First-principles data

Formula; Space group; Theory; Atomic volume [A^3/atom]
CsInTiCl6; F-43m; rev-vdW-DF2; 34.4